Computed values

Calculations on interstitial oxygen in scheelite-type MoCaO4 with r2SCAN with HSE06 band edges (remark: further charges may be stable) yield an unpaired electron count at charge +2 of 0.00, an unpaired electron count at charge +1 of 1, an unpaired electron count at charge 0 of 0.00 and an unpaired electron count at charge -2 of 0.00.

Calculations on interstitial aluminum in cubic ordered In0.25Al0.75P [P-43m] with r2SCAN with HSE06 band edges (remark: further charges may be stable) yield an unpaired electron count at charge +3 of 0.00, an unpaired electron count at charge +2 of 1 and an unpaired electron count at charge +1 of 0.00.

Calculations on a phosphorus-for-sulfur substitution in trigonal Cu2CaS2 [P-3m1] with r2SCAN with HSE06 band edges yield an unpaired electron count at charge 0 of 1 and an unpaired electron count at charge -1 of 0.00.

With r2SCAN with HSE06 band edges, we obtain for antisite sulfur on the aluminum sublattice in tetragonal Al2S3 [I4_1/amd] (site 16h at 0 0.02 0.67) an unpaired electron count at charge +1 of 0.00, an unpaired electron count at charge 0 of 1 and an unpaired electron count at charge -1 of 0.00.

Calculations on a copper-for-magnesium substitution in zinc-blende MgSe [F-43m] with r2SCAN+rVV10 with HSE06 band edges yield an unpaired electron count at charge +1 of 2, an unpaired electron count at charge 0 of 1 and an unpaired electron count at charge -1 of 0.00.

Calculations on Ti on Al's site in zinc-blende AlAs [F-43m] with r2SCAN with HSE06 band edges yield an unpaired electron count at charge +1 of 0.00, an unpaired electron count at charge 0 of 1 and an unpaired electron count at charge -1 of 2.

Calculations on a tungsten-for-vanadium substitution in triclinic V8BaO21 [P-1] (site 2i at 0.46 0.18 0.08) with r2SCAN with HSE06 band edges (remark: further charges may be stable) yield an unpaired electron count at charge +1 of 0.00 and an unpaired electron count at charge 0 of 1.

With r2SCAN+rVV10 with HSE06 band edges, we obtain for a missing zinc atom in tetragonal Zn2CdMgSe4 [I-42m] (remark: further charges may be stable) an unpaired electron count at charge +2 of 0.00, an unpaired electron count at charge 0 of 0.00, an unpaired electron count at charge -1 of 1 and an unpaired electron count at charge -2 of 0.00.